Calculated properties

compound	symmetry	observed	method	result
LiAlGe	#216	-	PBE	mass per unit volume 3.25 g/cm3; cohesive energy Ec 3.22 eV per atom
La₂Al₂I	#194	-	PBE	mass per unit volume 5.13 g/cm3; signed distance to the hull of all other phases (positive above) 9 meV atom⁻¹; cohesive energy Ec 4.12 eV per atom; DOS at the Fermi level 0.49 per eV per atom
Y₂TlN	#194	-	r²SCAN	mass per unit volume 7.74 g/cm3; signed distance to the hull of all other phases (positive above) 63 meV atom⁻¹; cohesive energy Ec 4.94 eV per atom; DOS at the Fermi level 0.52 per eV per atom
BaAl2O4	P6322	BaAl2O4 (P63): density = 3.99 g/cm³	r²SCAN	mass per unit volume 4.06 g/cm3; signed distance to the hull of all other phases (positive above) -20 meV atom⁻¹; cohesive energy Ec 6.26 eV per atom
YCr3(BO3)4	R32	-	PBE	mass per unit volume 4.03 g/cm3; signed distance to the hull of all other phases (positive above) 14 meV atom⁻¹; cohesive energy Ec 6.35 eV per atom
KBa2CuO4	I4/mmm	-	r²SCAN	mass per unit volume 5.43 g/cm3; signed distance to the hull of all other phases (positive above) -27 meV atom⁻¹; cohesive energy Ec 4.52 eV per atom
K₂NiAs₂	#63	-	r²SCAN	mass per unit volume 3.61 g/cm3; cohesive energy Ec 2.95 eV per atom
KLuP₂S₆	#43	-	r²SCAN	mass per unit volume 2.63 g/cm3; signed distance to the hull of all other phases (positive above) 18 meV atom⁻¹; cohesive energy Ec 4.04 eV per atom